Calculated properties

Compound; System; Method; Remark; ΔE_rxn (species adsorbed separately) [eV]
the reaction PhEt* → cyclo[C(CH2CH2)CHCHCHCHCH]* + H* on Ru(10-15); PhEt: ethylbenzene; rev-vdW-DF2; not checked against measurements; -0.35
reaction MoCp2* + H* → Mo(Cp)* + CpH* on Mo(110); -; rev-vdW-DF2; this method puts whole depositions too far uphill; 0.58